Simulation summary

HSE06 run on CaCrP2O7 (#2) finished: calculated bandgap energy = 4.67 eV
HSE06 run on calcium iron oxide (Ca2Fe22O33) (#1) finished: maximum absolute local magnetic moment on Fe (atomic-sphere integration) = 3.99 μB, maximum absolute local magnetic moment on O (atomic-sphere integration) = 0.36 μB
r²SCAN run on Mo-Mn-Co compound MoMnCo2 (#123) finished: average interband ε₂ between 800 and 2500 nm = 31
r2SCAN+rVV10 run on Rb6H5Cl (#12) finished: cell volume per atom = 28.2 Å^3/atom